an isolated pair of neutral B and Rh atoms (lowest electronic state found, classical scattering by the repulsive part of the potential, B striking Rh at rest, by laboratory energy) was studied in scalar-relativistic r²SCAN (remark: not checked against measurements), where its nuclear stopping cross-section S$_{n}$(E) at E = 111 eV equals 42.8 eV Å², its nuclear stopping cross-section S$_{n}$(E) at E = 332 eV equals 76.5 eV Å², its nuclear stopping cross-section S$_{n}$(E) at E = 1105 eV equals 118 eV Å² and its nuclear stopping cross-section S$_{n}$(E) at E = 3315 eV equals 153 eV Å².
Within r²SCAN+rVV10, Rh6 cluster adsorbed on the bare TiN(111) surface with Ti termination (unreacted adsorbed state) (remark: this method missed its lab check; a larger cell may hold a lower, longer shape; the slab's magnetism may be an artefact) is found to have an energy of the heaped or upright form less the flat-lying form of 3.70 eV.